## the reaction (CH3)2NNH2* → N(CH3)2* + NH2* on Ru(0001) precovered with 1.3 cod per nm², 1.59 nm² cell, cod: 1,5-cyclooctadiene
harmonic transition-state theory on optB88-vdW//rev-vdW-DF2 results
remark: the same calculation in rev-vdW-DF2 missed its lab check on clean surfaces' barriers; any barrier to entering the layer is left out; may be too fast, as any rise to the separated fragments isn't counted
log10 of the reactive uptake coefficient at 300 °C, excluding site blocking by the layer: 0.0

## bond cleavage in CH₃CH₂OH* to yield CH₂CH₂OH* and H* on Rh(111) with an acetylacetonate adlayer of 1.9 ligands nm⁻², 1.57 nm² cell, acac: acetylacetonate
harmonic transition-state theory on rev-vdW-DF2 results
remark: this method missed its lab check on clean surfaces' barriers; any barrier to entering the layer is left out
log10 of the reactive uptake coefficient at 300 °C, excluding site blocking by the layer: -3.0

## MoO₂Cl₂(a) → MoO₂Cl(a) + Cl(a) on the Mo(321) surface with a preadsorbed silicon density of 5.4 atoms/nm², A = 1.11 nm²
harmonic transition-state theory on optB88-vdW//rev-vdW-DF2 results
remark: the same calculation in rev-vdW-DF2 missed its lab check on clean surfaces' barriers; the barrier may be too high, as the path starts above the reactants' lowest state; may be too fast, as any rise to the separated fragments isn't counted
log10 γ at 300 °C, γ = reaction probability per gas-surface collision: 0.0

## surface reaction H₂O_ads → OH_ads + H_ads on Ir(211) with 1.8 × 10¹⁴ cm⁻² of preadsorbed CH₂CHCH₂, A = 1.09 nm²
harmonic transition-state theory on RPBE//rev-vdW-DF2 results
remark: any barrier to entering the layer is left out
log10 of the reactive uptake coefficient at 300 °C, excluding site blocking by the layer: -5.6